As_Ga in alpha-gallium oxide (uncharged defects at 1E20/cm3, mean over crystal directions) was studied in HSE06 (partly with r²SCAN force constants) + T-matrix and Boltzmann transport (remark: the same calculation in r2SCAN missed its lab check; may not be converged in the phonon mesh), where its κph at room temperature for a 20 nm phonon-boundary scattering length equals 5.23 W/m·K, its κph at room temperature for a 100 nm phonon-boundary scattering length equals 7.51 W/m·K and its κph at room temperature for a 1000 nm phonon-boundary scattering length equals 10.5 W/m·K.